DFT results

| crystal | symmetry | case | method | result |
|---|---|---|---|---|
| tetragonal Au2Cu2SnSb | I4mm, #107 | - | r²SCAN | heat of formation -0.03 eV/atom |
| tetragonal Sc5ZrAu4 | P4/mmm, #123 | (110) slab, 9.3-Å-thick slab | GGA-PBEsol | workfunction 3.61 eV |